DFT results

CuCr2O7·2H2O (#14); r2SCAN+rVV10; ΔE_f -1.4 eV per atom
Ta3SeBr4Cl3 (#156); r2SCAN+rVV10; ΔE_f -1.3 eV per atom